{"formula": "Ag3VS3Se", "sg": "No. 160", "xc": "hybrid DFT (HSE06)", "formation energy [eV atom⁻¹]": -0.48}
{"formula": "YRhS", "sg": "F-43m", "xc": "DFT (PBEsol)", "formation energy [eV atom⁻¹]": -1.05}
{"formula": "Ga2AsN", "sg": "No. 8", "xc": "SOGGA", "formation energy [eV atom⁻¹]": -0.28}
{"formula": "AlLuO3", "sg": "No. 187", "xc": "DFT (r2SCAN)", "formation energy [eV atom⁻¹]": -3.14}
{"formula": "VMo3N4", "sg": "No. 187", "xc": "PET-OMat-S (machine-learned potential)", "formation energy [eV atom⁻¹]": -0.67}
{"formula": "Sn3Si4C3", "sg": "No. 160", "xc": "mBEEF", "remark": "doubtful: it includes the strain energy of another functional's geometry", "formation energy [eV atom⁻¹]": 0.64}
{"formula": "Ga2S2Te", "sg": "I41md", "xc": "r2SCAN+D4", "formation energy [eV atom⁻¹]": -0.74}
{"formula": "Ti2ZrVGe2", "sg": "No. 115", "xc": "vdW-DF3-opt2", "formation energy [eV atom⁻¹]": -0.51}
{"formula": "In4P2AsSb", "sg": "No. 156", "xc": "DFT (PBEsol)", "formation energy [eV atom⁻¹]": -0.13}
{"formula": "Sc3S4", "sg": "No. 12", "xc": "BEEF-vdW", "remark": "doubtful: it includes the strain energy of another functional's geometry", "formation energy [eV atom⁻¹]": -2.01}
{"formula": "Sr2SnGaSi", "sg": "No. 6", "xc": "DFT (PBEsol)", "formation energy [eV atom⁻¹]": -0.52}
{"formula": "HgZnSi2P4", "sg": "No. 82", "xc": "PET-MAD-S 1.6+D3(BJ) (machine-learned potential)", "formation energy [eV atom⁻¹]": -0.26}
{"formula": "CsZnInCl6", "sg": "No. 149", "xc": "revTPSS", "remark": "doubtful: it includes the strain energy of another functional's geometry", "formation energy [eV atom⁻¹]": -1.37}
{"formula": "InGa3TeSeS2", "sg": "No. 8", "xc": "PBEsol+D3(BJ)", "formation energy [eV atom⁻¹]": -0.54}
{"formula": "MgCd2Ge3As6", "sg": "No. 5", "xc": "hybrid DFT (HSE06)", "formation energy [eV atom⁻¹]": -0.16}
{"formula": "NaCu2PSe4", "sg": "No. 121", "xc": "hybrid DFT (HSE06)", "formation energy [eV atom⁻¹]": -0.47}
{"formula": "Cs2HfBr4I2", "sg": "No. 139", "xc": "DFT (r2SCAN)", "formation energy [eV atom⁻¹]": -1.90}
{"formula": "Nb2RuAl3", "sg": "R-3m", "xc": "DFT (PBEsol)", "formation energy [eV atom⁻¹]": -0.44}
{"formula": "ZrRuRh2B", "sg": "No. 123", "xc": "DFT (PBEsol)", "formation energy [eV atom⁻¹]": -0.65}
{"formula": "FeRhF6", "sg": "No. 148", "xc": "RPA@r2SCAN", "remark": "doubtful: it includes the strain energy of another functional's geometry", "formation energy [eV atom⁻¹]": -2.03}
{"formula": "La2Ag3Si", "sg": "No. 25", "xc": "DFT (r2SCAN)", "remark": "doubtful: it relaxed to a cell whose proportions differ from the given one's by over 8%", "formation energy [eV atom⁻¹]": -0.41}
{"formula": "HgMn4S2Te3", "sg": "R3m", "xc": "optB86b-vdW", "remark": "not the ground state; doubtful: it includes the strain energy of another functional's geometry", "formation energy [eV atom⁻¹]": -0.10}
{"formula": "Cs3KPb4O6", "sg": "No. 146", "xc": "hybrid DFT (HSE06)", "formation energy [eV atom⁻¹]": -1.20}
{"formula": "BaMg5P4", "sg": "No. 164", "xc": "DFT-LDA", "formation energy [eV atom⁻¹]": -0.82}